Simulation summary

formula  space group  case  functional  remark  result  experiment
Si₂COS  Cc, #9  -  GGA-PBEsol  -  bulk modulus 58 GPa  -
B1 RbH (110) surface  -  slab thickness = 16.8 Å  TPSS  doubtful: it includes the strain energy of another functional's geometry  surface energy 0.24 J/m2  -
ordered Si₂.₅Ge₀.₅C₂  Cm, #8  -  GGA-PBE  -  lattice constant a 5.582 Å; lattice constant b 16.66 Å; lattice constant c 3.133 Å  -
ordered Sn₀.₃₇₅Si₀.₁₂₅Ge₀.₅  P4̄3m, #215  Sb_Sn, 1/12 substitution  LDA  -  substitution energy 0.70 eV  -
chalcopyrite InLiTe₂  I4̄2d, #122  -  LDA  -  calculated smallest direct gap 1.260 eV  band gap = 1.46 eV (chalcopyrite)
Nb₂O₃Se  P3m1, #156  Ta_Nb (3-fold site), -3% biaxial strain in the (0001) plane (indexed on the ordered cell), 12.5% Ta doping  PBE+D3(BJ)  -  lattice constant a 2.973 Å  -
Al₃Ga₂Sb₄As (112̄0) surface  R3m, #160  slab thickness = 4.3 Å  PET-MAD-S 1.6 (machine-learned potential)  -  surface energy 0.52 J/m2  -
Sn2GeSi5  R3m  P substituting for Si (next to 4 Si), 1 in 20  r²SCAN  -  substitution energy 0.45 eV  -
sodium indium selenide Na₅InSe₄  P2₁/m, #11  -  GGA-PBEsol  -  mean electron mass 0.20 m_e  -
ThGeO₄  I4₁/amd, #141  La_Th, 1/6 substitution  GGA-PBEsol  doubtful  net spin moment of the cell 0.337 μB; largest spin moment on one atom 0.063 μB  -
zinc oxide ZnO  -  (101̄0) surface plane, slab thickness = 5.6 Å  PET-OMat-S+D3(BJ) (machine-learned potential)  -  surface energy 1.09 J/m2  -
cubic K₃Sb (110) surface  -  slab thickness = 17.4 Å  LAK  -  ionization energy 2.81 eV  K3Sb (phase not stated): ionisation energy = 2.6 eV (film, effective photoemission threshold of photocathode)